Computed values

At the SevenNet-l3i5 (machine-learned potential) level, Sr3Lu2O5Te (P4/mmm) shows a Voigt–Reuss–Hill shear modulus of 31.56 GPa, a Young's modulus (Voigt–Reuss–Hill average) of 83.50 GPa, a C11 of 147.4 GPa, a C12 of 95.24 GPa, a C13 of 42.87 GPa and a C33 of 93.90 GPa.
According to SevenNet-0 (machine-learned potential), BiO6PPb (P312) has a Voigt–Reuss–Hill shear modulus of 36.48 GPa, a Young's modulus (Voigt–Reuss–Hill average) of 98.29 GPa, a C11 of 200.2 GPa, a C12 of 123.5 GPa, a C13 of 66.09 GPa and a C33 of 118.7 GPa.
According to PET-OMat-S (machine-learned potential), Ge2Te7Ti2 (C2/m) has a Voigt–Reuss–Hill shear modulus of 8.93 GPa, a Young's modulus (Voigt–Reuss–Hill average) of 23.50 GPa, an isotropic Poisson ratio (VRH) of 0.317, a longitudinal wave velocity of the polycrystalline aggregate of 2.494 km s⁻¹, a polycrystalline transverse sound velocity of 1.292 km s⁻¹ and a θD^el of 135.6 K.
At the PET-OMat-S (machine-learned potential) level, AgCu2Pd (P4/mmm) shows a Voigt–Reuss–Hill shear modulus of 40.13 GPa, a Young's modulus (Voigt–Reuss–Hill average) of 109.2 GPa, a C11 of 176.7 GPa, a C12 of 93.90 GPa, a C13 of 123.6 GPa and a C33 of 143.4 GPa.
At the Stillinger-Weber (force field) level, Cd2HgS4Zn (Cm) shows a Voigt–Reuss–Hill shear modulus of 32.45 GPa, a Young's modulus (Voigt–Reuss–Hill average) of 83.63 GPa, an ω_max(Γ) of the simulation cell of 424.5 cm-1, a total energy with respect to the Pm configuration with 62% unlike-atom pairs of -2.702 meV per atom, an isotropic Poisson ratio (VRH) of 0.288 and a longitudinal wave velocity of the polycrystalline aggregate of 4.476 km s⁻¹.
According to SevenNet-0 (machine-learned potential), AlGe2Mo2Ni3W (Pm) (remark: doubtful: it relaxed to a cell whose proportions differ from the given one's by over 8%) has a Voigt–Reuss–Hill shear modulus of 47.23 GPa, a Young's modulus (Voigt–Reuss–Hill average) of 131.3 GPa, an isotropic Poisson ratio (VRH) of 0.390, a longitudinal wave velocity of the polycrystalline aggregate of 5.174 km s⁻¹, a polycrystalline transverse sound velocity of 2.202 km s⁻¹ and a θD^el of 309.6 K.
According to SevenNet-0+D3(BJ) (machine-learned potential), Ba5Bi2OS (P4/mmm) has a Voigt–Reuss–Hill shear modulus of 13.55 GPa, a Young's modulus (Voigt–Reuss–Hill average) of 35.63 GPa, a C11 of 55.56 GPa, a C12 of 22.80 GPa, a C13 of 20.39 GPa and a C33 of 51.22 GPa.
According to SevenNet-0 (machine-learned potential), B2Ni5 (Cmmm) has a Voigt–Reuss–Hill shear modulus of 56.07 GPa, a Young's modulus (Voigt–Reuss–Hill average) of 153.6 GPa, an isotropic Poisson ratio (VRH) of 0.369, a longitudinal wave velocity of the polycrystalline aggregate of 5.793 km s⁻¹, a polycrystalline transverse sound velocity of 2.637 km s⁻¹ and a θD^el of 421.3 K.